* amorphous Ga-Zn oxide (Ga:Zn = 2:1), Zn atom (bonded to 4 O at 1.93 to 2.15 Å), defect-free, quenched sample 2: r²SCAN (remark: such values missed their lab check; a learned potential made the glass) ⁶⁷Zn quadrupole coupling constant (C_Q) 24.9 MHz, electric field gradient asymmetry parameter 0.10
* amorphous InGaZnO$_{4}$ with a low mass density of 5.53 g cm⁻³, Zn atom (bonded to 3 O; to 4 O without the defect; 2.97 Å from the defect) at an O vacancy holding one H (charge -1; as H on metal; the missing O was bonded to 1 In, 1 Ga and 1 Zn; nearest metals Zn at 1.8 Å, In at 2.4 Å, Ga at 2.8 Å, In at 2.9 Å and Zn at 3.0 Å): HSE06 on r2SCAN geometries (remark: such values missed their lab check; a learned potential made the glass; metals trap two of the electrons, and in HSE06 such forms are almost never as stable as charge +1; includes a lasting rearrangement of the glass) ⁶⁷Zn quadrupole coupling constant (C_Q) -11.0 MHz
* amorphous InZnO_x (In/Zn = 1/2), Zn atom (bonded to 4 O; 2.51 Å from the defect) at an O vacancy holding two H (charge +2; as one H on metal and a hydroxyl; the missing O was bonded to 2 In and 2 Zn; nearest metals Zn at 1.9 Å, In at 2.0 Å, In at 2.3 Å, Zn at 3.0 Å and Zn at 3.5 Å): LAK on r2SCAN geometries (remark: such values missed their lab check; a learned potential made the glass) ⁶⁷Zn quadrupole coupling constant (C_Q) -22.8 MHz
* amorphous In-Ga-Zn oxide (In:Ga:Zn = 1:1:2), Zn atom (bonded to 4 O; to 5 O without the defect; 2.50 Å from the defect) at an O vacancy (charge +2; the missing O was bonded to 2 Ga and 1 Zn; nearest metals Zn at 1.9 Å, Ga at 2.2 Å, Zn at 2.5 Å, Zn at 2.6 Å and Ga at 2.9 Å): HSE06 on r2SCAN geometries (remark: such values missed their lab check; a learned potential made the glass; includes a lasting rearrangement of the glass) ⁶⁷Zn quadrupole coupling constant (C_Q) 35.7 MHz
* amorphous InZnO_x (In/Zn = 1/3), Zn atom (bonded to 4 O; 3.60 Å from the defect) at an O vacancy (charge +2; the missing O was bonded to 1 In and 3 Zn; nearest metals Zn at 1.7 Å, In at 2.0 Å, Zn at 2.6 Å, Zn at 3.1 Å and Zn at 3.2 Å): r²SCAN (remark: such values missed their lab check; a learned potential made the glass) ⁶⁷Zn quadrupole coupling constant (C_Q) 29.5 MHz, electric field gradient asymmetry parameter 0.58
* amorphous InZnO_x (In/Zn = 2/1), Zn atom (bonded to 4 O; 3.04 Å from the defect) at interstitial H (charge -1; as H on metal; nearest metals Zn at 1.7 Å, In at 1.8 Å, Zn at 3.0 Å, In at 3.2 Å and In at 3.3 Å): HSE06 on r2SCAN geometries (remark: such values missed their lab check; a learned potential made the glass; usually not the lowest form at this charge; the sign means little, as η is near 1) ⁶⁷Zn quadrupole coupling constant (C_Q) 25.5 MHz
* a-In–Ga–Zn–O with cation ratio In:Ga:Zn = 3:1:2, Zn atom (bonded to 5 O at 1.91 to 2.31 Å), defect-free, quenched sample 1: r2SCAN with semicore states (remark: such values missed their lab check; a learned potential made the glass; the sign means little, as η is near 1) ⁶⁷Zn quadrupole coupling constant (C_Q) -15.1 MHz
* amorphous In-Ga-Zn oxide (In:Ga:Zn = 2:1:2), Zn atom (bonded to 5 O at 1.96 to 2.29 Å), defect-free, quenched sample 1: LAK on r2SCAN geometries (remark: such values missed their lab check; a learned potential made the glass) ⁶⁷Zn quadrupole coupling constant (C_Q) -26.0 MHz